DFT results

With fully quasi-harmonic phonons in HSE06 (with r2SCAN's k-mesh correction), we obtain for Al<sub>2</sub>CaC<sub>2</sub> (space group P-3m1) a mean linear thermal expansion at 300 K in the full quasi-harmonic approximation by HSE06 of 7.7 10⁻⁶/K.